| Formula | Theory | Distance to the nearest P atom (at the easiest hop's saddle) [Å] | Height above the clean surface's outermost atom (at the easiest hop's saddle) [Å] | Bader charge (at the easiest hop's saddle) [e] | Magnitude of its Hirshfeld spin moment (at the easiest hop's saddle) [μB] |
|---|---|---|---|---|---|
| single Au atom adsorbed on clean InP(110) | r2SCAN+rVV10 | 2.56 | 0.62 | -0.24 | 0.28 |